Calculated properties

LaZr2Ga2 in Fmmm
functional: PBEsol
atomic volume: 22.8 Å3/atom